Calculated properties

According to LDA, rhombohedral In2SSi in R-3m has an average volume per atom of 21 A^3/atom.
At the HSE06 level, monoclinic ordered Ga0.5Sc0.5YN2 in Cm shows a lowest zone-centre optic mode frequency (negative when imaginary) of 35.63 cm-1.